Simulation summary

Crystal & System & Functional & Remark & Result \\
\hline
Cl-terminated Ge(100)-(2×1) (one Cl per dimer atom) & etch step (*Ge)2(*GeCl)GeCl + H2O(g) → (*Ge)2GeCl(OH) + *GeHCl (H2O breaking the Ge-Ge dimer bond), supercell cross-section 1.28 nm² & rev-vdW-DF2//r2SCAN+rVV10 & r2SCAN+rVV10 missed its lab check on barriers & E(TS) − E(adsorbed reactants) 1.21 eV; E(TS) − E(separated reactants) 0.85 eV; reverse activation energy 0.24 eV; largest energy rise from any state to a later one on the reaction profile (overall barrier) 1.21 eV \\
otherwise clean Si (001)-2×1 surface with −1.5% in-plane lattice strain & reaction Cl* + H* → HCl(g) (recombinative desorption) at the two atoms of one dimer (Si-Cl and Si-H), periodic surface cell, 2.29 nm² & rev-vdW-DF2//r2SCAN+rVV10 & r2SCAN+rVV10 missed its lab check on barriers; no saddle was found & ΔE‡ 2.62 eV \\
SiO$_2$(101) (α-cristobalite) with 4.9 F nm⁻² & ligand transfer F* + SiCl3(CH3) → Cl* + SiFCl2(CH3), which hands Cl to a top Si atom (originally bonded to 3 O and 1 F), 1.63 nm^2 surface supercell & ωB97M-V//r2SCAN+rVV10 & r2SCAN+rVV10 missed its lab check on barriers & forward activation barrier starting from the adsorbed reactant 2.06 eV; energy of the transition state relative to the isolated reactants 1.65 eV; reverse barrier from the adsorbed products 1.95 eV; overall barrier including desorption (largest rise from any state to a later one) 2.06 eV \\
bare TiN(100) & reaction BuCN → C5H8N* + H* (by C-H scission, with the H going to the surface's N; BuCN = pentanenitrile), 1.16 nm² cell & RPBE//r2SCAN+rVV10 & r2SCAN+rVV10 missed its lab check on barriers & E$_{TS}$ − E$_{IS}$, with the adsorbed state as initial state (IS) 1.24 eV; apparent barrier (transition state vs. separated reactants) 1.28 eV \\
W (110), bare & reaction C5H14NSi* + NH3 → SiMe3(NMe2) + NH2* at a full inhibitor layer of (dimethylamino)trimethylsilane (bound by SiMe3(NMe2) → SiC5H14N* + ½ H2; 2.0 per nm²), simulation cell cross-section 1.48 nm² & optB88-vdW//r2SCAN+rVV10 & r2SCAN+rVV10 missed its lab check on layers' densities and losses; includes a rearrangement of the surface & E$_{TS}$ − E$_{IS}$, with the adsorbed state as initial state (IS) 1.21 eV \\
bare Ir(111) & reaction MoOCl4 → MoOCl3* + Cl*, 1.02 nm² cell & r2SCAN+rVV10 & this method missed its lab check on barriers; a lower, reacted state exists; other bonds change too; the adsorbed molecule has a nearly broken bond & E$_{TS}$ − E$_{IS}$, with the adsorbed state as initial state (IS) 0.17 eV \\
AlN(0001)-2x2 (clean, with Al adatoms) & reaction H2(g) → H* + H* (dissociative adsorption; H goes to the Al rest atom and H to the Al adatom) at an adatom and the nearest rest atom (bare Al and bare Al), slab area 1.00 nm² per cell & RPBE//r2SCAN+rVV10 & r2SCAN+rVV10 missed its lab check on barriers & E(TS) − E(adsorbed reactants) 0.10 eV; ΔE‡ relative to separated reactants 0.08 eV; reverse activation energy 1.16 eV \\
β-Si$_3$N$_4$(0001) surface with 6.0 NH$_2$ groups and 6.0 NH groups per nm² & etch step (*N)2(*NH)SiBr + H2O(g) → (*N)2SiBr(OH)···*NH2 (H2O adding across the Si-N back bond (to *NH)), supercell cross-section 1.50 nm² & rev-vdW-DF2//r2SCAN+rVV10 & r2SCAN+rVV10 missed its lab check on barriers; a lower path may exist & E(TS) − E(adsorbed reactants) 1.94 eV; E(TS) − E(separated reactants) 1.48 eV \\